Computed values

We ran GGA-PBEsol on ordered Mg0.75Zn0.25Se0.5S0.5 in No. 65 and found that its average distance from Se to its 6 nearest neighbors is 2.646 Å.
We ran GGA-PBE on Na8TeSeO10 in No. 1 and found that its average distance from Se to its 6 nearest neighbors is 1.904 Å.
We ran GGA-PBEsol on Sn2Ge4TeSe5 in No. 1 and found that its average distance from Se to its 6 nearest neighbors is 2.888 Å.